First-principles data

According to HSE06, Sr3Sb2P in P-62m (+2.4% shear deformation between [1-100] and [11-20]) has an avg. NN distance rNN of 2.936 Å, a shortest P–neighbor distance in the first coordination shell of 2.314 Å and a longest P bond length in the first coordination shell of 2.314 Å.
At the GLLB-SC level, a sheet of InSe (-0.8% uniaxial strain along a shortest lattice vector) (remark: doubtful) shows an orientationally averaged effective hole mass (harmonic average) of 4.104 m_0.
At the PBEsol level, CoNi2Pd in P4/mmm (lattice fixed to that of CoPt2Pd) shows an electronic density of states near the Fermi level (within about 0.2 eV) of 1.351 states/eV per atom, a mean magnitude of the group velocity on the Fermi surface of 2.692 10⁵ m/s, a spin polarization near the Fermi level of -69.94 %, a maximum site-projected spin moment of 1.913 μB, a magnetocrystalline anisotropy energy (positive for an easy axis) of -0.073 meV per atom and an E_MCA/V (easy axis positive) of -0.849 MJ/m³.
At the PBEsol level, Pd2Ga3 in P63/mmc shows a cell volume per atom of 17 Å3/atom.
At the PET-OMAD-S (machine-learned potential) level, Ti4AlC2S in P-6m2 shows a Hill-averaged shear modulus GH of 111.1 GPa, a Young's modulus (Voigt–Reuss–Hill average) of 266.6 GPa, an elastic modulus C11 of 293.1 GPa, an elastic modulus C12 of 77.66 GPa, an elastic modulus C13 of 81.54 GPa and an elastic modulus C33 of 268.2 GPa.
According to HSE06+D3(BJ), Hf3PtSe8 in P1 (P1 configuration) (remark: doubtful: a label or description may not fit the structure that was computed) has a calculated energy band gap of 0.8 eV.
At the r²SCAN level, Hf2W2C3 in C2/m shows a formation energy of -0.7 eV per atom.
At the MEAM (force field) level, Mn2Fe3Ni5 in P4/mmm (remark: without LO-TO splitting) shows a top zone-centre optical mode of 267 cm^-1.
According to LDA, CsSbSeTe in R3m has a calculated energy band gap of 0.6 eV.
At the HSE06 level, La4SnPbO10 in P2/m ([010] axis strained uniaxially by +1.5%) shows a cell volume per atom of 14 Å3/atom.
According to PBE0, PbSrTi2O6 in P4/mmm (on the lattice of BaSrTi2O6) has a calculated energy band gap of 4.0 eV. As measured, Pb0.5Sr0.5TiO3 (alloy) has an optical gap of 3.55 eV (film).
At the optB88-vdW level, Hf4CoP in P4/mcc shows an electronic density of states near the Fermi level (within about 0.4 eV) of 0.903 states/eV per atom.